Computed values

Calculations on an indium–magnesium defect pair (In_Ga–Mg_Ga) in gallium(III) nitride (GaN) (charge 0, spin 1/2, about C1 symmetry, nucleus: Ga with 4 N at 1.91 to 1.96 Å, 1.91 Å from the atom with the most spin, the 2nd highest in isotropic coupling's size of 3 such) with HSE06 hybrid DFT (remark: may not be the lowest state of this charge; the cell is far too small for this state; sensitive to the k-mesh; the isotropic part lacks core polarization) yield a ⁶⁹Ga A-tensor eigenvalue of least magnitude of -36.3 MHz, a ⁶⁹Ga principal hyperfine coupling constant (second largest in magnitude) of -38.9 MHz and a ⁶⁹Ga A-tensor eigenvalue of largest magnitude of -39.7 MHz.
With HSE06 hybrid DFT, we obtain for a phosphorus-on-gallium antisite defect (P_Ga) in gallium(III) phosphide (GaP) (charge -1, spin 1/2, about C3v symmetry, nucleus: Ga with 4 P at 2.36 Å, 7.77 Å from the atom with the most spin, mean of 6 alike) (remark: the isotropic part lacks core polarization) a ⁶⁹Ga A-tensor eigenvalue of least magnitude of 43.5 MHz, a ⁶⁹Ga principal hyperfine coupling constant (second largest in magnitude) of 43.8 MHz and a ⁶⁹Ga A-tensor eigenvalue of largest magnitude of 46.9 MHz.